Computed values

orthorhombic Sc2Fe2Al (Immm) by r²SCAN (remark: doubtful) -> mean atomic volume 17.0 A^3/atom
orthorhombic Zr3NbN2 (Amm2) by r²SCAN -> mean atomic volume 15.4 A^3/atom
tetragonal Mg4La5Y3 (I4/mmm) by PET-OMat-S (machine-learned potential) -> ΔHf -0.06 eV/atom
HfNb2C3 (P-3m1) by PBEsol (remark: without LO-TO splitting) -> highest optical phonon frequency at Γ 683 cm^-1
rhombohedral ordered Cd0.75Zn0.25S0.75Se0.25 (R3m) by Stillinger-Weber (force field) -> bulk modulus K 65 GPa
tetragonal CsAcF4 (P4/mmm), +2% [001] uniaxial strain by HSE06 -> computed direct gap Eg,dir 8.149 eV
cubic NaSrSb (F-43m) by optB88-vdW -> lowest zone-center optical phonon frequency (negative if imaginary) 129.1 cm^-1
Sb4Se4I3Cl (Cm) by r2SCAN+D3(BJ) -> crystallographic density Dx 5.260 g/cc, mean nearest-neighbor separation 2.878 angstrom, lattice parameter a 26.76 angstrom, lattice parameter b 4.091 angstrom, unit cell dimension c 7.058 angstrom, angle β between the conventional lattice vectors a and c 95.00 degrees
SrCaMgTe3 (C2/c) by HSE06 -> computed band gap 2.49 eV
rhombohedral YNiAuZn (R3m), biaxially strained by +2.25% in the (0001) plane by r²SCAN -> lowest zone-center optical phonon frequency (negative if imaginary) 85.75 cm^-1
tetragonal TiNbWAl (P4mm) by vdW-DF3-opt2 -> near-Fermi-level density of states (DOS, window half-width ≈ 0.2 eV) 0.561 states/eV per atom, ⟨vF⟩ 2.765 10⁵ m/s
tetragonal TiPd2Sb (P4/mmm) by r²SCAN -> phonon contribution to the basal-plane electrical resistivity at room temperature 35.52 μΩ-cm, c-axis resistivity due to electron-phonon scattering at room temperature 19.70 μΩ-cm, electron-phonon coupling constant λ 0.296, conduction-electron mean free path at room temperature 6.663 nm
PbTa2O6 (P4/mmm) by PBEsol (remark: without LO-TO splitting) -> highest optical phonon frequency at Γ 881 cm^-1
tetragonal KAuO (I4/mmm) by r²SCAN (remark: without LO-TO splitting) -> highest optical phonon frequency at Γ 555 cm^-1
rhombohedral CaIn2PbBr6 (R3), +3% [0001] uniaxial strain, lateral dimensions fixed by r2SCAN+SOC -> total energy per atom referenced to zero strain 1.774 meV atom⁻¹, uniaxial tensile stress (negative in compression) 0.505 GPa
LiCa2AgBr6 (R3) by PBEsol+D3 (remark: without LO-TO splitting) -> highest optical phonon frequency at Γ 289 cm^-1